Simulation summary

harmonic transition-state theory on r²SCAN+rVV10//rev-vdW-DF2 predicts that the reaction Ru(acac)2(CO)2* → Ru(acac)(CO)2* + acac* on Ru(10-15) precovered with 4.1 CH3 per nm² (1.69 nm² cell, acac: acetylacetonate) (remark: the same calculation in rev-vdW-DF2 missed its lab check on clean surfaces' barriers; DFT didn't follow the whole path; may be too fast, as any rise to the separated fragments isn't counted) has a log₁₀ of the forward rate constant k_f (s⁻¹) at 200 °C of 6.4, a log₁₀ of the forward rate constant k_f (s⁻¹) at 300 °C of 7.4 and a log₁₀ of the forward rate constant k_f (s⁻¹) at 400 °C of 8.1. harmonic transition-state theory on rev-vdW-DF2 predicts that CC(CF3)O(ads) → CF3CO(ads) + C(ads) on Ir(100) (remark: this method missed its lab check on barriers) has a log₁₀ of the forward rate constant k_f (s⁻¹) at 200 °C of 4.0, a log₁₀ of the forward rate constant k_f (s⁻¹) at 300 °C of 5.6, a log₁₀ of the forward rate constant k_f (s⁻¹) at 400 °C of 6.7 and a log10 of the reverse rate constant in s⁻¹ at 300 °C, per site at unit coverages of -2.4.